Formula; Symmetry; Theory; Intensity reflection coefficient at 450 nm [%]; Intensity reflection coefficient at 550 nm [%]; Intensity reflection coefficient at 633 nm [%]; Intensity reflection coefficient at 650 nm [%]
BaCa4Ag5; P4/mmm, no. 123; r²SCAN; 50; 55; 56; 56